Simulation summary

RPBE//rev-vdW-DF2 predicts that Si-terminated C54-TiSi2(111) with an adlayer of C atoms (simulation cell of 1.36 nm² in the surface plane) (remark: not checked against measurements) has an adsorbate formation energy averaged over the layer, 0.7 nm⁻², with chemical potentials set by CH4(g) and H2(g) of 2.05 eV and an adsorbate formation energy averaged over the layer, 4.4 nm⁻², with chemical potentials set by CH4(g) and H2(g) of 1.94 eV.
r2SCAN+rVV10//rev-vdW-DF2 gives an adlayer of atomic Mo on Mo(321) (1.11 nm² cell) (remark: not checked against measurements; lies above a mixture of thinner and denser layers in rev-vdW-DF2) an average formation energy per adsorbed species at 3.6 per square nanometre, referred to solid molybdenum of 0.11 eV, an average formation energy per adsorbed species at 7.2 per square nanometre, referred to solid molybdenum of 0.04 eV, an average formation energy per adsorbed species at 9.0 per square nanometre, referred to solid molybdenum of 0.05 eV and an average formation energy per adsorbed species at 12.6 per square nanometre, referred to solid molybdenum of 0.03 eV.